DFT results

Compound; Case; Theory; Result
the gas-phase protolysis IrF6 + HCl → IrClF5 + HF; -; ωB97X-D3(BJ); "Ir-F distance (reacting bond in the first reactant) 1.83 Å; Ir-F Mayer bond order (reacting bond in the first reactant) 0.96; Hirshfeld charge on the Ir in the first reactant 0.87 e; H-Cl distance (reacting bond in the second reactant) 1.28 Å; H-Cl Mayer bond order (reacting bond in the second reactant) 0.99"
an intermediate of the gas-phase ligand exchange IrF6 + SiCl4 → IrClF5 + SiCl3F; quartet, whose only reacting bonds are the old Ir-F and the new Si-F; ωB97X-D3(BJ); "Ir-F distance (bond that the reaction breaks) 2.14 Å; Ir-F Mayer bond order (bond that the reaction breaks) 0.22; Si-Cl distance (bond that the reaction breaks) 3.83 Å; Si-Cl Mayer bond order (bond that the reaction breaks) 0.03; Ir-Cl distance (bond that the reaction forms) 3.89 Å; Ir-Cl Mayer bond order (bond that the reaction forms) 0.00"
product-side complex on the gas-phase ligand-exchange pathway from IrF6 + SiH2Cl2 to IrClF5 + SiH2ClF; quartet; ωB97X-D3(BJ); "Ir-F distance (bond that the reaction breaks) 3.94 Å; Ir-F Mayer bond order (bond that the reaction breaks) 0.00; Si-Cl distance (bond that the reaction breaks) 3.32 Å; Si-Cl Mayer bond order (bond that the reaction breaks) 0.07; Ir-Cl distance (bond that the reaction forms) 2.32 Å; Ir-Cl Mayer bond order (bond that the reaction forms) 0.72"
transition structure for formation of IrF5I and SiH2FI via gas-phase ligand exchange of IrF6 with SiH2I2; quartet path, step 2 of 2; ωB97X-D3(BJ); "Ir-F distance (bond that the reaction breaks) 2.51 Å; Ir-F Mayer bond order (bond that the reaction breaks) 0.11; Si-I distance (bond that the reaction breaks) 4.72 Å; Si-I Mayer bond order (bond that the reaction breaks) 0.00; Ir-I distance (bond that the reaction forms) 3.34 Å; Ir-I Mayer bond order (bond that the reaction forms) 0.24"
formation of IrF5 and SiCl3F from IrF6 and SiCl3 via gas-phase abstraction; -; ωB97X-D3(BJ); "Ir-F distance (reacting bond in the first reactant) 1.83 Å; Ir-F Mayer bond order (reacting bond in the first reactant) 0.96; Hirshfeld charge on the Ir in the first reactant 0.87 e"
transition structure for formation of IrClF5 and BCl2F via gas-phase ligand exchange of IrF6 with BCl3; quartet path, step 1 of 2; ωB97X-D3(BJ); "Ir-F distance (bond that the reaction breaks) 2.13 Å; Ir-F Mayer bond order (bond that the reaction breaks) 0.24; B-Cl distance (bond that the reaction breaks) 2.44 Å; B-Cl Mayer bond order (bond that the reaction breaks) 0.35; Ir-Cl distance (bond that the reaction forms) 3.53 Å; Ir-Cl Mayer bond order (bond that the reaction forms) 0.03"
IrF6···HI precursor complex on the gas-phase protolysis pathway to IrF5I + HF; quartet; ωB97X-D3(BJ); "Ir-F distance (bond that the reaction breaks) 1.96 Å; Ir-F Mayer bond order (bond that the reaction breaks) 0.53; H-I distance (bond that the reaction breaks) 1.62 Å; H-I Mayer bond order (bond that the reaction breaks) 0.96; Ir-I distance (bond that the reaction forms) 3.58 Å; Ir-I Mayer bond order (bond that the reaction forms) 0.04"